Simulation summary

r2SCAN run on cubic intermetallic RuAl [Pm-3m, no. 221], uniaxial strain ⊥ (100), zero transverse strain (remark: run without spin, though a magnetic state lies lower at the highest stress; past the first instability in r2SCAN) finished: distance between the Ru-Ru neighbours that the load stretches most (at 18% tensile strain) = 3.518 Å, distance between the Ru-Ru neighbours that the load stretches most (at 21% tensile strain) = 3.607 Å, distance between the Ru-Ru neighbours that the load stretches most (at 24% tensile strain) = 3.696 Å, distance between the Ru-Ru neighbours that the load stretches most (at 27% tensile strain) = 3.786 Å, distance between the Ru-Ru neighbours that the load stretches most (at 30% tensile strain) = 3.875 Å
r2SCAN run on hexagonal Ru [P63/mmc, no. 194], under uniaxial compression along [2-1-10], all other stress components relaxed (remark: past the first instability in r2SCAN) finished: distance between the Ru-Ru neighbours that the load stretches most (at 18% compressive strain) = 2.831 Å